Calculated properties

* aminated monoclinic HfO2(001), with 3.8 bridging NH2 and 3.8 bridging OH per nm², reaction O-H* + Ru(tmm)(CO)3 → O-Ru(CO)3(tmm·H)* (Ru(tmm)(CO)3 = tricarbonyl(trimethylenemethane)ruthenium), 1.06 nm² cell, gas at 10 Pa: transition-state theory on ωB97M-V//r2SCAN+rVV10 (remark: r2SCAN+rVV10 missed its lab check on sticking probabilities; a lower path may exist; a lower, reacted state exists; crowded by its periodic images; the slab has a lower form; with estimated vibrations) log10 of the net rate per site in s⁻¹, ignoring competing reactions (150 °C) -24.1, log10 of the net rate per site in s⁻¹, ignoring competing reactions (250 °C) -19.4, log10 of the net rate per site in s⁻¹, ignoring competing reactions (350 °C) -16.3, log10 of the net rate per site in s⁻¹, ignoring competing reactions (450 °C) -13.9
* clean TiN(100), reaction [C2H5S]* + MoCl5 → Cl* + [C2H5S]MoCl4* at a full inhibitor layer of diethyl disulfide (bound by Et2S2 → 2 C2H5S*; 2.8 per nm²), less one molecule per cell,, at a gas pressure of 10 Pa, in a 1.78 nm² simulation cell: transition-state theory on r2SCAN+rVV10 (remark: not checked against measurements; from a constrained structure, not a true saddle; in the adsorbed product the ligand only bridges to the surface; the adsorbed precursor is ionized, so this holds only at about one per cell; with estimated vibrations) log10 of the net rate per site in s⁻¹, ignoring competing reactions (250 °C) 4.1, log10 of the net rate per site in s⁻¹, ignoring competing reactions (400 °C) 4.1, log10 of the net rate per site in s⁻¹, ignoring competing reactions (550 °C) 4.0